Simulation summary

r2SCAN+rVV10 gives As₁₇Se₁₉Te₆₄ glass (remark: a learned potential made the glass; this method failed its lab check; its conductivities tend to be low) a Allen-Feldman thermal conductivity (600 K) of 0.134 W/(m K).